First-principles data

1. CoTi$_{4}$Si (I422): DFT-PBEsol resistivity–mean free path product in the basal plane 28.90 10⁻¹⁶ Ω m², ρ$_{0}$ × λ (∥ c) 8.389 10⁻¹⁶ Ω m², ν$_{H}$ 0.380, longitudinal wave velocity of the polycrystalline aggregate 6.213 km/s, polycrystalline transverse sound velocity 2.736 km/s, Debye temperature from elastic constants 375.5 K
2. InAg$_{2}$Au (I-4m2): BEEF-vdW resistivity–mean free path product in the basal plane 9.873 10⁻¹⁶ Ω m², ρ$_{0}$ × λ (∥ c) 8.532 10⁻¹⁶ Ω m²
3. Mg$_{2}$AgCa$_{3}$ (P4/mmm): DFT-PBEsol resistivity–mean free path product in the basal plane 11.93 10⁻¹⁶ Ω m², ρ$_{0}$ × λ (∥ c) 12.07 10⁻¹⁶ Ω m², ν$_{H}$ 0.298, longitudinal wave velocity of the polycrystalline aggregate 4.223 km/s, polycrystalline transverse sound velocity 2.265 km/s, Debye temperature from elastic constants 247.9 K
4. InNb$_{2}$ (I4/mmm): DFT-PBEsol resistivity–mean free path product in the basal plane 9.272 10⁻¹⁶ Ω m², ρ$_{0}$ × λ (∥ c) 33.24 10⁻¹⁶ Ω m², ν$_{H}$ 0.299, longitudinal wave velocity of the polycrystalline aggregate 5.154 km/s, polycrystalline transverse sound velocity 2.759 km/s, Debye temperature from elastic constants 344.8 K
5. GaInZn$_{2}$Sr (I4mm): DFT-PBEsol resistivity–mean free path product in the basal plane 14.25 10⁻¹⁶ Ω m², ρ$_{0}$ × λ (∥ c) 12.74 10⁻¹⁶ Ω m², ν$_{H}$ 0.302, longitudinal wave velocity of the polycrystalline aggregate 3.765 km/s, polycrystalline transverse sound velocity 2.007 km/s, Debye temperature from elastic constants 240.0 K
6. CaAl$_{2}$SiSn (P3m1): DFT-PBEsol resistivity–mean free path product in the basal plane 28.90 10⁻¹⁶ Ω m², ρ$_{0}$ × λ (∥ c) 83.11 10⁻¹⁶ Ω m², ν$_{H}$ 0.305, longitudinal wave velocity of the polycrystalline aggregate 5.025 km/s, polycrystalline transverse sound velocity 2.663 km/s, Debye temperature from elastic constants 311.6 K
7. Hf$_{2}$N (P-3m1): BEEF-vdW resistivity–mean free path product in the basal plane 11.96 10⁻¹⁶ Ω m², ρ$_{0}$ × λ (∥ c) 10.01 10⁻¹⁶ Ω m²
8. InAg$_{5}$ (P-62m): DFT-PBEsol resistivity–mean free path product in the basal plane 11.93 10⁻¹⁶ Ω m², ρ$_{0}$ × λ (∥ c) 8.856 10⁻¹⁶ Ω m², ν$_{H}$ 0.389, longitudinal wave velocity of the polycrystalline aggregate 3.724 km/s, polycrystalline transverse sound velocity 1.587 km/s, Debye temperature from elastic constants 206.4 K